First-principles data

Within SCAN+rVV10, orthorhombic Cd1 O2 Sn1 [Pmm2, #25] (P = 8 GPa) (remark: doubtful) is found to have a harmonic mean of the directional hole effective masses of 0.380 m0. Within DFT (r2SCAN), tetragonal CaTiO3 [I4/mcm] (-1.5% uniaxial strain along [110]) (remark: doubtful) is found to have a harmonic mean of the directional hole effective masses of 0.709 m0. triclinic Ca1 Ga2 P4 Sr2 [P1, #1] (uniaxial strain ∥ [100]: +0.5%) was studied in DFT (r2SCAN), where its harmonic mean of the directional hole effective masses equals 0.352 m0. trigonal ordered Mg₀.₅Zn₀.₅O [P3m1, #156] (uniaxial strain ∥ [11-20]: +1.5%) was studied in LDA+U (remark: doubtful), where its harmonic mean of the directional hole effective masses equals 0.850 m0. orthorhombic Cd5 Hg1 S1 Te5 [Pmm2, #25] was studied in GLLB-SC, where its harmonic mean of the directional hole effective masses equals 0.166 m0. orthorhombic ordered AlAs₀.₈Sb₀.₂ [Imm2, #44] was studied in vdW-DF-cx, where its harmonic mean of the directional hole effective masses equals 0.338 m0. Within TASK, tetragonal As1 Be1 Na1 [P4/nmm, #129] is found to have a harmonic mean of the directional hole effective masses of 0.364 m0. monoclinic La1 Na2 Sb1 Se4 [P2/m, #10] was studied in r2SCAN-L, where its harmonic mean of the directional hole effective masses equals 0.475 m0. MgGeTl2In2O8 [Cm] was studied in DFT-PBEsol (remark: doubtful), where its harmonic mean of the directional hole effective masses equals 1.012 m0. Within DFT (r2SCAN), CdHgZn2S4 [Aem2] is found to have a harmonic mean of the directional hole effective masses of 0.328 m0 and a ΔE vs. I-4 order of 4.409 meV atom⁻¹. Within TASK, rhombohedral La2 S1 Te2 [R-3m, #166] (ε_biax = +1.5% in the (0001) plane) is found to have a harmonic mean of the directional hole effective masses of 1.495 m0. Within DFT (r2SCAN), KInBr3 [R3] (on the lattice of KInCl3) is found to have a harmonic mean of the directional hole effective masses of 0.896 m0. tetragonal At2 Cl2 Cs2 Pb1 [I4/mmm, #139] was studied in DFT-PBEsol, where its harmonic mean of the directional hole effective masses equals 0.589 m0, its GH equals 4.87 GPa, its VRH Young's modulus equals 13.16 GPa, its elastic stiffness c11 equals 38.39 GPa and its elastic stiffness c12 equals 8.52 GPa. Within DFT-PBEsol, trigonal S2 Se1 Te1 Zn4 [P3m1, #156] is found to have a harmonic mean of the directional hole effective masses of 0.250 m0, a GH of 28.60 GPa, a VRH Young's modulus of 75.00 GPa, an elastic stiffness c11 of 106.6 GPa and an elastic stiffness c12 of 49.07 GPa. orthorhombic Br3 Ca2 Cl4 Cs4 I1 [Amm2, #38] (uniaxial strain ∥ [010]: +1%) was studied in DFT (LDA) (remark: doubtful), where its harmonic mean of the directional hole effective masses equals 1.661 m0. MgSnAs2O8 [C2/m] (on the lattice of MgSnP2O8) was studied in DFT (r2SCAN) (remark: doubtful), where its harmonic mean of the directional hole effective masses equals 1.699 m0. Within mBJ, monoclinic As1 F1 Mg1 O4 Zn1 [C2/c, #15] (remark: doubtful) is found to have a harmonic mean of the directional hole effective masses of 4.103 m0. Within SCAN, orthorhombic Ba1 Ga2 Se4 [Cccm, #66] (ε_biax = +2.25% in the (010) plane) is found to have a harmonic mean of the directional hole effective masses of 0.629 m0. Within rMS-RPBEl, monoclinic S1 Se1 Si1 [P2₁/c, #14] (remark: doubtful) is found to have a harmonic mean of the directional hole effective masses of 1.752 m0. tetragonal Br5 Cs1 Sn2 [I4/mcm, #140] (uniaxial strain ∥ [110]: +3%) was studied in DFT (r2SCAN) (remark: doubtful), where its harmonic mean of the directional hole effective masses equals 1.985 m0. Within AM05, rhombohedral Br6 K1 Pb2 Tl1 [R3, #146] is found to have a harmonic mean of the directional hole effective masses of 0.409 m0. Within DFT-PBEsol, tetragonal Ca2 S1 Sb2 Sr2 [I4/mmm, #139] (strained +2.25% in shear between [001] and [110]) is found to have a harmonic mean of the directional hole effective masses of 0.322 m0, a ΔE vs. the undeformed cell of 0.949 meV atom⁻¹ and a σ_shear of 0.421 GPa. monoclinic Se4 Te1 Zr1 [C2/m, #12] ((100) biaxial strain, ε∥ = +3%, ε⊥ = 0) was studied in r2SCAN+D3(BJ), where its harmonic mean of the directional hole effective masses equals 0.183 m0, its ΔE vs. the undeformed cell equals 17.92 meV atom⁻¹ and its average in-plane stress (σxx + σyy)/2 (tensile > 0) equals 3.415 GPa. tetragonal Ag1 Br7 Rb2 [I4/mmm, #139] was studied in DFT (r2SCAN) (remark: doubtful), where its harmonic mean of the directional hole effective masses equals 0.394 m0.